DFT results

1. Zn/Mo co-doped zinc-blende GaN (25% Zn and 8.33% Mo, as fractions of cation sites), zero external stress, random alloy modelled by one Ga32Zn12Mo4N48 SQS: GGA-PBEsol (remark: not checked against measurements; an electronic state is unsure; a structure has almost no gap, so the k-mesh may be too coarse) total energy difference with respect to the wurtzite phase -35.1 meV per formula unit
2. rocksalt-structured Zn0.67Mg0.33O with substitutional Ga (8.33% of cation sites) and charge-compensating cation vacancies (4.17% of cation sites), zero external stress, random alloy modelled by one Zn26Mg16Ga4O48 SQS: r²SCAN (remark: the same calculation in r2SCAN+rVV10 missed its lab check) total energy difference with respect to the wurtzite phase 13.8 meV per formula unit